{"compound": "Mo in the symmetric tilt Σ3(112)/[11̄0] GB of fcc Cu", "system": "one impurity atom per 0.63 nm²", "method": "DFT-r2SCAN", "remark": "not checked against measurements", "free-surface segregation energy from a substitutional site in bulk Cu (negative if bound) (solute at its most stable site on either fracture surface) [eV]": -0.09}